At the HSE06+BSE level, alpha-PbO2-type SnO$_2$ [Pbcn] (+2.4% strain applied along the [001] axis) shows a reflectance at 589 nm of 12.78 % and a refractive index at 589 nm of 2.113. When unstrained SnO2 (tetragonal, P42/mnm) is measured, the refractive index is 1.997 (293 K). At the hybrid DFT (HSE06) level, orthorhombic MgHg$_3$Se$_2$Te$_2$ [Cmm2] shows a reflectance at 589 nm of 29.82 %, a refractive index at 589 nm of 3.341, a refractive index at 193 nm of 2.152 and an extinction coefficient at 193 nm of 1.509. At the DFT (PBEsol) level, CePtSi [I41md] (at 3 GPa) shows a reflectance at 589 nm of 56.24 %, a refractive index at 589 nm of 2.421, an extinction coefficient at 589 nm of 3.229, a refractive index at 193 nm of 1.543 and an extinction coefficient at 193 nm of 1.979. At the MS1 level, tetragonal USb$_2$ [P4/nmm] (remark: doubtful: the cells may be in different spin or electronic states, so their differences needn't come from the stated change) shows a reflectance at 589 nm of 53.36 %, a refractive index at 589 nm of 3.498, an extinction coefficient at 589 nm of 3.125, a refractive index at 193 nm of 1.371 and an extinction coefficient at 193 nm of 2.816.